Simulation summary

The initial uptake of tricarbonyl(trimethylenemethane)ruthenium with no inhibitor on Si0.5Ge0.5(100)-(2×1), with one H on each dimer atom versus amorphous SiO2 with 4.1 OH per nm² (precursor at 10 Pa) was studied in transition-state theory on rev-vdW-DF2//r2SCAN+rVV10 (no better than guessing on published processes) (remark: this method missed its lab check on sticking probabilities; first steps on ideal surfaces, not a film's selectivity; one patch of a glass that a learned potential made; the reference surface relaxed to a lower form; the slab has a lower form; this approach missed its lab check on selectivity; uptake on H-terminated SiGe is rough), where its log10 of the uptake rate on H-terminated SiGe over that on SiO2 (150 °C) equals -8.7.